crystal & space group & case & experimental value & functional & computed largest E$_g$ near the Fermi energy [eV] & computed gap between the highest occupied and lowest unoccupied levels [eV] \\
\hline
orthorhombic HfTi$_2$SiO$_8$ & #44 & neutral silicon on the titanium site (Si$_{\mathrm{Ti}}$) (site 1 of 2), 48-atom simulation cell & - & HSE06 & 3.306 & 3.306 \\
orthorhombic La$_3$NbO$_7$ & #63 & - & La3NbO7 (phase not stated): band gap = 3.9 eV (powder) & HISS & 5.234 & 5.234 \\